## K2AuCuSe2 [C2/m], biaxial ε∥ = -0.75%, (010) plane
r2SCAN meta-GGA results
calculated bandgap: 1.6 eV

## PbRh2S6 [P-31m]
r2SCAN meta-GGA results
calculated bandgap: 0.0 eV

## ordered Hf0.5Ti0.5Rh3In2 [Amm2]
r2SCAN meta-GGA results
calculated bandgap: 0.0 eV

## RbCuMgS2 [Cmme]
DD-r²SCANH results
calculated bandgap: 4.1 eV